First-principles data

gaseous AsO2(OH)⁻, doublet, anion of: hydroxodioxoarsenic
functional: ωB97X-D3(BJ)
highest Hirshfeld spin population on one terminal oxygen atom bound to the central arsenic: 0.26
Hirshfeld spin population of the OH ligand: 0.09